First-principles data

r2SCAN+rVV10 gives the reaction Si-C + HF → Si-F + H-C of one molecule with one Si-C bond in amorphous Si28B24N54C8H10 cell representing SiBCN with 8 at.% H (one site picked for a low-lying TS, d(Si–C) = 1.9 Å, attacked Si bound to 3 N + 1 C, leaving C to 2 B + 2 Si, ∠Si–C–X = 91°, 109°, 118°) (remark: the glass is a bond-switching model; this glass's gap and easiest reactions may be those of defects) a calculated gap of the cell at Γ (before the molecule comes) of 2.74 eV.

HSE06 gives an N-Si2Ga dangling bond near the polar GaN/Si3N4 interfaces (interface 1 between GaN (Ga face, (0001)) and amorphous Si3N4, 1.1 Å into the Si3N4) (remark: one site in one model) a net spin moment (charge state 0) of 1 μB, a length of the N atom's shortest bond, to Si (charge state 0) of 1.801 Å, an intrinsic atomic orbital (IAO) charge of the N atom (charge state 0) of -0.76 e and a largest Hirshfeld spin of one atom, on N (charge state 0) of 0.60 μB.

r2SCAN gives a H–Ti defect pair (H_i–Ti_Si) in β-silicon nitride (charge -2, Cs symmetry, local vibrational mode: the 4th highest of 7, mostly of atoms other than the defect's H) a share of the mode's kinetic energy (on an N 2.14 Å from the defect's H, the higher in share of 2 such) of 0.38, a share of the mode's kinetic energy (on an N 2.14 Å from the defect's H, the lower in share of 2 such) of 0.36, a share of the mode's kinetic energy (on a nearby Si, the higher in share of 2 such) of 0.06, a share of the mode's kinetic energy (on a nearby Si, the lower in share of 2 such) of 0.06, a share of the mode's kinetic energy (on a Si 1.74 Å from the defect's H) of 0.03 and a share of the mode's kinetic energy (on a Si 1.75 Å from the defect's H) of 0.03.

LDA on r2SCAN+rVV10 geometries gives the 8-cation-layer α-Al2O3(0001) slab (corundum, R-3c) in vacuum (4.8 × 4.8 × 13.0 Å cell setting, surface peroxide formed by adding 1 O per face per 20 Å² cell) (remark: not checked against measurements) a surface energy (mean of both faces, relative to the crystal and free O2 at 0 K) of 2.5 J/m2, an energy relative to the bulk α (corundum, R-3c) phase and free O2 at 0 K of 377.2 meV per cation, an energy change from the bare film (per O added as a peroxide, taking up O2, negative if favorable) of 0.547 eV and a magnitude of the difference between its faces' vacuum levels of 0.00 eV.